Simulation summary

DFT-PBE gives the (100) surface of CsLiTeO4 (I-4) (15.1 Å film) an electron affinity χ of 4.16 eV.